{"compound": "amorphous SiO₂ with 4.1 OH/nm²", "system": "reaction O-H* + Ru(EtCp)(dmpd) → O-Ru(EtCp)* + Hdmpd (Ru(EtCp)(dmpd) = (2,4-dimethylpentadienyl)(ethylcyclopentadienyl)ruthenium) at a full inhibitor layer of acetic acid (bound by AcOH + OH* → C2H3O2* + H2O; 3.4 per nm²), 1.45 nm² cell, gas at 10 Pa", "method": "transition-state theory on HSE06-D3(BJ)//r2SCAN+rVV10", "remark": "not checked against measurements; crowded by its periodic images; from a constrained structure, not a true saddle; one patch of a glass that a learned potential made; the slab has a lower form; with estimated vibrations", "Arrhenius parameter Ea for the rate constant from the adsorbed state at 250 °C [eV]": 1.87, "lg(k/s⁻¹) for the reaction starting from the adsorbed state, 250 °C": -4.6}